[r2SCAN+SOC] AgAuCuTe₄V (space group #16): calculated minimum vertical band gap = 0.796 eV
[DFT-PBEsol] C₂GeSTi₄ (space group #187): C33 = 341.2 GPa, C44 = 151.5 GPa, Voigt-Reuss-Hill Poisson ratio ν_VRH = 0.207, polycrystalline longitudinal sound velocity = 8.147 km s⁻¹, vt (polycrystal) = 4.953 km s⁻¹, θD from the mean sound velocity = 700.8 K
[mBEEF] CaLaRh₂ (space group #225): volume per atom = 21.2 A^3/atom
[DFT-PBEsol] Al₂InN₃ (space group #119), (001) biaxial strain, ε = +1% (remark: without LO-TO splitting): highest optical phonon frequency at Γ = 702 cm⁻¹